Simulation summary

Ga$_{3}$AlN$_{4}$ (Pm) | GFN1-xTB (tight binding) | volume: 13 Å³/atom
Li$_{2}$Pd$_{3}$SeO$_{8}$ (R$\bar{3}$m) | SevenNet-l3i5 (machine-learned potential) (remark: without LO-TO splitting) | highest zone-center phonon: 621 cm-1